DFT results

r2SCAN molecular dynamics gives one impact of a neutral 8 eV He atom on adsorbate-free W(100) (incident along the normal, on a line that passes 0.35 Å from W 1.5 Å below the top and 1.87 Å from W 3.1 Å below the top, slab at 0 K, depths below the host's highest atom, negative above it) (remark: one trajectory, not a mean) a gain in potential energy (at 0.7 fs) of 0.11 eV, a gain in potential energy (at 4 fs) of 0.36 eV, a gain in potential energy (at 7.5 fs) of 0.98 eV, a gain in potential energy (at 11.1 fs) of 2.19 eV, a gain in potential energy (at 15.2 fs) of 3.80 eV and a gain in potential energy (at 20 fs) of 7.15 eV. DFT-r2SCAN predicts that the (101) surface of MgF2 (space group P42/mnm) (rutile-type structure, 17.7 Å slab, relaxed in the 1×1 cell, cut between atomic planes 1.00 Å apart, with F outermost on both sides, for the Mg atom 0.77 Å below the outermost atom) has an outward displacement from the bulk site of -0.04 Å, a lateral displacement from the bulk site of 0.15 Å, a Bader charge of 1.73 e and a shortest Mg-F distance of 1.889 Å. DFT-PBEsol predicts that Ti-site-substituted SrTiO₃ in the perovskite structure (1 Ge per 4 f.u.) (T = 0 K, single domain, constant-strain conditions, stress-free P4/m geometry, pseudo-cubic c ≥ b ≥ a) (remark: the same calculation in r2SCAN+rVV10 missed its lab check; omits the quantum motion that keeps real SrTiO3 non-polar) has a permittivity between fields of ±1 MV/cm (along b) of 129, a polarization induced by 1 MV/cm (along b) of 11.36 μC/cm² and an energy density stored at 1 MV/cm (along b) of 4.31 J/cm³. r2SCAN+rVV10 gives the etch step (*O)3SiF + HCOOH(g) → (*O)2SiF(OCHO) + *OH (HCOOH breaking the Si-O back bond) on amorphous SiO₂ surface with a coverage of 4.1 OH/nm² (Si site with initial bond lengths Si-F 1.59 Å and Si-O 1.60, 1.61, 1.63 Å, breaking the 1.63 Å bond, 1.45 nm² cell) (remark: one patch of a glass that a learned potential made; one site of one small amorphous model; the reference surface relaxed to a lower form; the surface is metastable, as it has a lower form) a change in the cell's outward dipole (with the products adsorbed, from the surface before the step) of 0.11 e Å. rev-vdW-DF2 predicts that CoCl adsorbed on the Si-precovered (15.4 nm⁻²), Co/Si-terminated (100) surface of CoSi (surface cell area 1.56 nm²) (remark: the surface itself rearranges; the layer rearranges into a higher form than its reference, and a lower one may exist; an adsorbed state may be short-lived; the layer is metastable) has a shortest bond from adsorbate Co to surface Si of 2.16 Å, a shortest bond from adsorbate Cl to surface Si of 2.32 Å and a Co-Cl bond length within the adsorbate of 2.44 Å. rev-vdW-DF2//r2SCAN+rVV10 gives the reaction SiH4 → SiH3* + H* (dissociative adsorption) on bare Mo(110) (1.12 nm² cell) (remark: not checked against measurements) an adsorption energy before reaction (negative if bound) of -2.44 eV, a reaction energy (from the separated reactants to the product) of -2.79 eV and a reaction energy (from the separated reactants to the product, at the best site found) of -2.85 eV. LC-ωPBE-D3(BJ)/SMD//B3LYP-D4 with no outer waters gives the aqueous conversion of [WO(C6H4O2)(C6H5O2)(OH)] (distorted octahedral, singlet, ligand bound by 3 phenolic O and 1 phenolic OH, protonated at coordinated phenolic O) to [WO(C6H4O2)(C6H5O2)(OH)(H2O)] (octahedral, singlet, ligand bound by 3 phenolic O, protonated at phenolic O) (balanced by liquid water; ligand, in any protonation state: catecholate) (remark: not checked against measurements) a standard Gibbs energy change at 25 °C of 15.0 kJ/mol. DFT-HSE06 gives the point defect Au_Si in 4H-SiC (Si(h) site, total magnetization 2 μ_B (q = -1) and 1 μ_B (q = -2)) (remark: from an extrapolated curve; such barriers missed their lab check, and real ones can be far lower) a classical capture barrier from the configuration-coordinate curves (electron capture at charge -1) of 0.55 eV. HSE06-D3//r2SCAN+rVV10 gives H₂ on Si(100)-(2×1) bearing a NH₂–H pair on every dimer in the same-side (non-alternating) arrangement along the row (undissociated, 0.85 molecules/nm²) (remark: not checked against measurements) an adsorption energy (negative if bound) of -0.09 eV. r2SCAN+rVV10 predicts that gallium-doped Hf₀.₅Zr₀.₅O₂ in the polar Pca2_1 phase, Ga on 6.25% of cation sites with compensating V_O on 1.56% of O sites (σ = 0, Hf₁₅Zr₁₅Ga₂O₆₃ SQS (one configuration), monodomain, direction 1 = longest axis, direction 3 = +P defined from the fluorite structure) (remark: not checked against measurements) has a piezoelectric constant d33 of -1.5 pm/V, a piezoelectric constant d31 of -3.0 pm/V, a piezoelectric constant d32 of -2.7 pm/V, a piezoelectric constant d15 of -3.3 pm/V, a piezoelectric constant d24 of 12.0 pm/V and a piezoelectric constant d33,f of a clamped film (along c) of -3.20 pm/V. DD-r2SCAN + one-dimensional multiphonon theory with HSE06 coupling gives the point defect Cu_Ga in beta-Ga₂O₃ (space group C2/m) (6-coordinate Ga site, mean Ga–O bond length 2.00 Å, spin-only moments 3 μB (charge +1) and 2 μB (charge 0)) (remark: the carrier changes its orbital on the way; the host also self-traps holes; from an extrapolated curve; near or past the s-wave limit, so it only shows fast capture; such values missed their lab check badly, and real capture can be far faster) a direct multiphonon capture cross-section at 300 K (hole capture at charge 0) of 2.6e-14 cm². r2SCAN+rVV10 gives the reaction Ge-S + HF → Ge-F + H-S of one molecule with one Ge-S bond in amorphous GeS2 (at one 2.25 Å bond picked for a low transition state, with the attacked Ge bonded to 4 S, and the leaving S to 2 Ge at an angle of 104° to the bond, in the product) (remark: a learned potential made the glass; other bonds change too) a Bader charge of the attacked Ge of 1.66 e, a Bader charge of the leaving S of -0.42 e, a Bader charge of the molecule's F of -0.74 e and a Bader charge of the transferred H of 0.21 e. DFT-PBEsol gives gadolinium-doped Hf₀.₅Zr₀.₅O₂ in the polar Pca2_1 phase, Gd on 6.25% of cation sites with compensating V_O on 1.56% of O sites ((111)-oriented film at -3% biaxial strain, single Hf₁₅Zr₁₅Gd₂O₆₃ special quasirandom structure) (remark: not checked against measurements) a mean static permittivity (at fixed strain) of 24.5, a static permittivity normal to the film (at fixed strain) of 25.3, a mean optical permittivity of 5.27, a static permittivity along the long axis a (at fixed strain) of 20.4, a static permittivity along b (at fixed strain) of 24.9 and a static permittivity along the polar axis c (at fixed strain) of 28.3. transition-state theory on RPBE//r2SCAN+rVV10 predicts that the reaction SiH2* → SiH* + H* (decomposition of an adsorbed fragment; the group's H moves to a surface Si atom that is two bonds from its site) bridging the two atoms of one dimer (Ge and Ge) on (001)-(2×1) surface of Si, clean away from the reaction site (2.36 nm² surface cell) (remark: r2SCAN+rVV10 missed its lab check on barriers; the path was followed in a higher electronic state) has a log10 of the rate constant of crossing the barrier in s⁻¹ (400 °C) of 6.5, a log10 of the rate constant of crossing the barrier in s⁻¹ (600 °C) of 8.0, a log10 of the rate constant of crossing the barrier in s⁻¹ (800 °C) of 8.9 and a log10 of the rate constant of crossing the barrier in s⁻¹ (1000 °C) of 9.5. LAK + Boltzmann transport with a constant relaxation time gives Nb₅Se₄ (space group I4/m) (at the r2SCAN equilibrium geometry) (remark: the same calculation in r2SCAN missed its lab check on Hall coefficients for a constant mean free path) an ordinary weak-field Hall coefficient at 295 K (negative if electron-like) (field along a) of -1.68 ×10⁻¹⁰ m³/C, an ordinary weak-field Hall coefficient at 295 K (negative if electron-like) (field along c) of -5.98 ×10⁻¹⁰ m³/C and an ordinary weak-field Hall coefficient at 295 K (negative if electron-like) (averaged over directions) of -3.11 ×10⁻¹⁰ m³/C. ωB97X-D3(BJ) gives gaseous Ga(OMe)⁺ (doublet, cation of: methoxogallium) a zero-point energy of 1.000 eV, a lowest harmonic wavenumber of 59 cm-1 and a highest harmonic wavenumber of 3154 cm-1. DFT-HSE06 gives H interstitial defect in the vicinity of the orthorhombic Hf₀.₅Zr₀.₅O₂(100)/a-SiO₂ interface (4.0 Å into the orthorhombic Hf0.5Zr0.5O2 from interface 2, bonded to 1 O at charge +1, bonded to 2 Hf + 1 Zr at charge -1) (remark: one site in one model; a metastable level; the H stays a proton, with its electrons on the stack's own atoms; this method missed its lab check) a transition level above valence band of amorphous SiO2 (0/-1) of 3.34 eV and a transition level below conduction band of amorphous SiO2 (0/-1) of 4.13 eV. binary-encounter-Bethe (BEB) theory on Hartree-Fock orbitals with an ωB97M-V threshold gives gaseous Si(NEt2)(OMe)3 (name: (diethylamino)trimethoxysilane) (remark: not checked against measurements) a total electron-impact ionization cross section at 10 eV of 0.295 Å², a total electron-impact ionization cross section at 12 eV of 0.623 Å², a total electron-impact ionization cross section at 15 eV of 2.36 Å², a total electron-impact ionization cross section at 20 eV of 7.63 Å², a total electron-impact ionization cross section at 30 eV of 16.7 Å² and a total electron-impact ionization cross section at 50 eV of 24.9 Å². DFT-r2SCAN predicts that a Zn atom (bonded to 3 O; 3.60 Å from the defect) at an O vacancy (charge 0; the missing O was bonded to 3 In; nearest metals In at 1.8 Å, In at 1.9 Å, In at 2.3 Å, Ga at 3.2 Å and Zn at 3.6 Å) in low-density a-InGaZnO₄ (ρ = 4.75 g/cm³) (remark: such values missed their lab check; a learned potential made the glass) has a quadrupole coupling C_Q of ⁶⁷Zn of 51.3 MHz and a field-gradient asymmetry η of 0.58. binary-encounter-Bethe (BEB) theory on Hartree-Fock orbitals with an ωB97M-V threshold predicts that gaseous RuClBr3 (name: tribromochlororuthenium) (remark: not checked against measurements; Hartree-Fock's electronic state may differ from DFT's) has a total electron-impact ionization cross section at 70 eV of 18.6 Å², a total electron-impact ionization cross section at 100 eV of 17.8 Å², a total electron-impact ionization cross section at 200 eV of 13.8 Å², a total electron-impact ionization cross section at 500 eV of 7.96 Å² and a total electron-impact ionization cross section at 1000 eV of 4.79 Å². rev-vdW-DF2//r2SCAN+rVV10 predicts that the etch reaction Cu(s) + HCl(g) + 2 PMe3(g) → CuCl(PMe3)2(g) + 0.5 H2(g) of bulk-phase Cu (space group Fm-3m) (remark: only r2SCAN+rVV10 has a lab check's verdict) has an overall reaction energy per atom removed of -1.05 eV. rev-vdW-DF2//r2SCAN+rVV10 predicts that the reaction Al(dmae)* + Hdmae(g) → Al(dmae)2* + H* (on O) (dmae = 2-dimethylaminoethoxide) at a top Al atom (originally bonded to 3 O) on clean α-Al₂O₃(0001) surface (1.37 nm² surface cell) (remark: not checked against measurements; crowded by its periodic images) has a reaction energy of the ligand's uptake of -3.16 eV. DFT-r2SCAN gives a single oxygen vacancy with an added SH unit near the amorphous Al₂O₃/amorphous InGaZnO₄ heterointerface (0.2 Å from interface 1 on the amorphous InGaZnO₄ side) (remark: one site in one model; the glass itself may hold the carrier; the passivant doesn't stay bonded at the defect; the same calculation in HSE06 missed its lab check) a transition level above valence band of amorphous InGaZnO4 (+3/+1) of 1.10 eV. LAK on r2SCAN geometries predicts that an O atom (bonded to 2 Ga and 1 Zn at 1.80 to 2.02 Å) in amorphous Ga-Zn oxide (Ga:Zn = 2:1) (defect-free, quenched sample 2) (remark: such values missed their lab check; a learned potential made the glass) has a quadrupole coupling C_Q of ¹⁷O of -4.47 MHz. DFT-r2SCAN gives an In atom (bonded to 6 O at 2.05 to 2.51 Å) in In-Ga-Zn oxide (amorphous, 4:2:3 metal atomic ratio) (defect-free, melt-quenched sample 2) (remark: such values missed their lab check, which had only other elements; a learned potential made the glass) a quadrupole coupling C_Q of ¹¹⁵In of 324 MHz and a field-gradient asymmetry η of 0.62. DFT-r2SCAN gives Si on N's site next to Ti on Si's site in β-Si3N4 (space group P63/m) (charge +3, Cs symmetry) a mean distance from Si to 3 N neighbours (for the defect's Si) of 1.710 Å and a net spin moment of 2 μB. B2GP-PLYP-D3(BJ)//ωB97X-D3(BJ) gives the vapor-phase elimination of atomic O from MoOClBr to give MoClBr (remark: not checked against measurements) a bond dissociation energy at 0 K of 6.89 eV. ωB97M-V//ωB97X-D3(BJ) gives gaseous AsOCl (name: chlorooxoarsenic) a O 2p share of the orbital emptied by vertical ionization of 64 %, a Cl 3p share of the orbital emptied by vertical ionization of 21 %, a As 4s share of the orbital emptied by vertical ionization of 8 %, a As 4p share of the orbital emptied by vertical ionization of 5 % and a root-mean-square radius of the orbital emptied by vertical ionization of 1.7 Å. HSE06-D3(BJ)//r2SCAN+rVV10 gives the reaction Hf* + 4 Cl* + C2H6(g) → Hf vacancy + HfCl3(C2H5)(g) + HCl(g) at a top Hf atom (originally bonded to 4 O and 3 Cl) on chlorinated (1̄11)-oriented slab of monoclinic HfO₂ with 9.2 × 10¹⁴ chlorine atoms per cm² (1.31 nm² surface cell) (remark: r2SCAN+rVV10 missed its lab check on which materials etch; includes the strain of a crowded layer; may include a rearrangement of the surface) an overall reaction energy per atom removed of 3.96 eV. DFT-r2SCAN gives fluorine trapped by the ruthenium vacancy in RuAl (space group Pm3̄m) (F coordinated by 2 Al and 2 Ru) (remark: not checked against measurements) a binding energy of interstitial F to the vacancy (positive if they attract, without zero-point energy) of 3.00 eV and a binding energy of interstitial F to the vacancy (positive if they attract, with zero-point energy) of 3.02 eV. ωB97M-V/SMD//B3LYP-D4 with no outer waters predicts that the aqueous process yielding the trigonal-bipyramidal anion [SnCl₂(OH)₃]⁻ from the octahedral anion [SnCl₂(OH)₃(H₂O)]⁻ (singlet reactant and product) (reaction balanced with liquid water) (remark: not checked against measurements) has a standard Gibbs energy change at 25 °C of -0.9 kJ/mol. optB88-vdW//rev-vdW-DF2 predicts that the reaction SiClN(C(CH3)(NCH3))(CH3)* → Me-amd* + SiCl* on Sc/Si-terminated ScSi(010) (axes c < a < b) (Me-amd: N,N'-dimethylacetamidinate) (remark: the same calculation in rev-vdW-DF2 missed its lab check; the program warned about an electronic state; the barrier may be far too high, as the path may not begin at the reactant's lowest pose; no saddle was found on the path; further bonds break past the saddle) has an energy of the proposed path's top above the adsorbed reactant of 0.75 eV.